DFT results

When the gas-phase reaction AlMe2(OSiMe3) → AlMe2 + OSiMe3 is calculated with a collision-limit estimate on ωB97M(2)//PBE0-D3(BJ) (remark: not checked against measurements), the log10 of an upper bound on the high-pressure rate constant in s⁻¹ (200 °C) is -44.5, the log10 of an upper bound on the high-pressure rate constant in s⁻¹ (300 °C) is -33.4 and the log10 of an upper bound on the high-pressure rate constant in s⁻¹ (400 °C) is -25.6. When the etch step *ZrF4 + HCl(g) → *ZrF4-Cl + H (on 1 O) (HCl splitting its H-Cl bond) on fluorinated monoclinic ZrO2(-111), with 18.0 F per nm² (at a site with one Zr that starts bonded to O at 1.97, O at 1.99, O at 2.24, F at 2.02, F at 2.07, F at 2.16 and F at 2.36 Å, 1.33 nm² cell) is calculated with r²SCAN+rVV10 (remark: not checked against measurements; a lower path may exist; the product is barely a minimum; the saddle may be that of another motion; the surface is metastable, as it has a lower form), the reverse barrier is 0.01 eV. We ran rev-vdW-DF2 on an adlayer of dmpd on Ru(0001) (1.59 nm² cell, dmpd: 2,4-dimethylpentadienyl) (remark: not checked against measurements; lies above a mixture of thinner and denser layers in rev-vdW-DF2) and found that its mean formation energy per adsorbate (3.1 per nm², against CH4(g) and H2(g)) is 5.39 eV. When CH₂NH(ads) → CH₂(ads) + NH(ads) on C49-TiSi₂(021) (Si termination, a < c < b) is calculated with optB88-vdW//rev-vdW-DF2 (remark: not checked against measurements; the surface itself rearranges), the reaction energy (each species adsorbed separately) is -0.81 eV. When a Na_{Ga} center in monoclinic gallia (charge -2, on the Ga site with 6 O at 1.94 to 2.07 Å, atom: Ga with 6 O at 1.87 to 2.13 Å, 3.0 Å from the defect) is calculated with r2SCAN, the Bader charge of Ga (ground state) is 1.99 e and the change in the Bader charge of Ga (from the perfect crystal) is -0.01 e. When the loss of one H atom from adsorbed CHC to the Ir(211) surface, leaving C2* and H* is calculated with rev-vdW-DF2 (remark: this method missed its lab check), the activation barrier from the adsorbed reactant is 1.07 eV. When rhombohedral intermetallic Zr₂Be₁₇ [#166] (relaxed using the r2SCAN functional) is calculated with HSE06 + Boltzmann transport with a constant mean free path (remark: the same calculation in r2SCAN missed its lab check), the ordinary weak-field Hall coefficient at 295 K (negative if electron-like) (field along a) is 1.72 ×10⁻¹⁰ m³/C, the ordinary weak-field Hall coefficient at 295 K (negative if electron-like) (field along c) is 0.487 ×10⁻¹⁰ m³/C and the ordinary weak-field Hall coefficient at 295 K (negative if electron-like) (averaged over directions) is 1.31 ×10⁻¹⁰ m³/C. We ran r²SCAN+rVV10 on H₂O on β-Si₃N₄(0001) with 6.0 F and 6.0 NH per nm² (molecularly adsorbed at 0.67 per nm²) and found that its shortest hydrogen bond (N-H···O, from the surface's H to the acceptor) is 2.00 Å and its largest change in O-H bond length on adsorption is 0.002 Å. We ran LC-ωPBE-D3(BJ)/SMD//B3LYP-D4 on the reaction of HF with Si(OH)(GeH₃)(SiH₃)₂ in water to give SiF(OH)(SiH₃)₂ and GeH₄ (purely implicit solvation in pure water, undissociated molecules at 1 M) (remark: checked against only a few measurements; the continuum hydrates HF too weakly) and found that its Gibbs energy of reaction at 25 °C is -105.7 kJ/mol. We ran r2SCAN on an In atom (with a share of the trapped electrons; neighbours O at 2.01, 2.18 and 2.21 Å; nearest metal In at 2.77 Å; 2.19 Å from the defect) at an O vacancy (charge 0; the missing O was bonded to 2 In and 1 Zn; nearest metals In at 2.1 Å, In at 2.2 Å, Zn at 2.5 Å, Zn at 2.8 Å and Zn at 3.6 Å) in low-density non-crystalline InGaZnO₄ (mass density 4.75 g/cm³) (remark: a learned potential made the glass) and found that its gain of s electrons in the atom's sphere (relative to the same atom without the defect) is 0.14. We ran r²SCAN ΔSCF on r²SCAN+rVV10 geometries on an F atom (bonded to Mo; F-Mo 1.83 Å; one of 2 alike) of intact adsorbed MoF6 on bare Co(0001) slab (areal coverage of 1.19 per square nanometer) (remark: not checked against measurements; at best metastable, as a reacted form is lower; a charge-transfer final state, so the main line may lie higher) and found that its core-level F 1s binding-energy shift (relative to F bonded to Mo in gaseous MoF6, after adding the adsorbate-free surface's work function) is -4.65 eV and its final-state (screening) part of the F 1s shift (relative to F bonded to Mo in gaseous MoF6, after adding the adsorbate-free surface's work function) is -3.37 eV. We ran RPBE//r²SCAN+rVV10 on the reaction Ru(tmm)(CO)3 → Ru(tmm)(CO)2* + CO* (and then CO leaves to the gas; Ru(tmm)(CO)3 = tricarbonyl(trimethylenemethane)ruthenium) on disordered RuO₂ adlayer on Ru(0001) with surface OH coverage of 3.8 per nm² (model of native RuOx on Ru) (A = 1.57 nm² per cell) (remark: not checked against measurements; its electronic state is in doubt; one patch of a glass that a learned potential made) and found that its reaction energy (from the separated reactants to the adsorbed products, with the surface annealed) is 1.49 eV, its reaction energy (from the separated reactants to the separated products, with the surface annealed) is 2.00 eV and its desorption energy of the gaseous product is 0.51 eV.